{"formula": "Cs₂PdAuBr₆", "sg": "I4/mmm, No. 139", "xc": "r2SCAN+rVV10", "rigidity modulus [GPa]": 16, "tensile modulus [GPa]": 41}
{"formula": "Zr3AlN", "sg": "Cmcm", "xc": "r2SCAN meta-GGA", "rigidity modulus [GPa]": 97, "tensile modulus [GPa]": 239}